Calculated properties

r2SCAN meta-GGA run on CsInCdBr₆ (space group No. 149) finished: lowest zone-centre optic mode frequency (negative when imaginary) = 36.27 cm-1
vdW-DF-cx run on 1T-MnSe₂ (space group No. 164) finished: lowest zone-centre optic mode frequency (negative when imaginary) = 141.8 cm-1
PET-OMat-S (machine-learned potential) run on ScNiCuZn (space group No. 216) finished: lowest zone-centre optic mode frequency (negative when imaginary) = 106.5 cm-1
DFT (PBEsol) run on ScAlNAs (space group No. 160), on the lattice of GaAlNAs finished: lowest zone-centre optic mode frequency (negative when imaginary) = -29.82 cm-1